Simulation summary

formula, symmetry, system, method, remark, result
P4Pr3Rb3S16, P-1, "Rb self-interstitial (Rb_i), optimal growth conditions for forming the defect", r2SCAN+rVV10 with HSE06 band edges, further charges may be stable, E_form at the VBM (q = +1) -1.10 eV
tetragonal YNbO4, I41/a, "(101) surface, ending in YO over O, O, Nb, O, O, Nb, O, O, YO and O, from the bulk band edges", r2SCAN meta-GGA, -, conduction band minimum below the vacuum level 1.45 eV